Ni₂Ga₃ intermetallic [P3̄m1] by DFT-r2SCAN → N(EF) 0.26 per eV per atom
TlSr(CO₃)₂ [C2/c] by DFT-r2SCAN → N(EF) 0.11 per eV per atom
Fe₂CoPt₉ intermetallic [P4/mmm] by DFT-r2SCAN → N(EF) 0.77 per eV per atom
MgTiPtGa intermetallic [F4̄3m] by DFT-r2SCAN → N(EF) 0.49 per eV per atom